Calculated properties

1. orthorhombic Al4BaPbSe4Te4 in C222: GW (G0W0@HSE06) calculated smallest direct gap 2.998 eV, median energy of the optical transitions 5.681 eV
2. tetragonal CaTiO3 in I4/mcm, +0.75% shear strain between [100] and [001]: HSE06 calculated smallest direct gap 3.835 eV, energy relative to the unstrained cell 0.218 meV/atom, shear stress 0.920 GPa; vs expt.: unstrained CaTiO3 (orthorhombic perovskite, Pnma): smallest direct gap = 3.5 eV (Gamma-Gamma, approximate)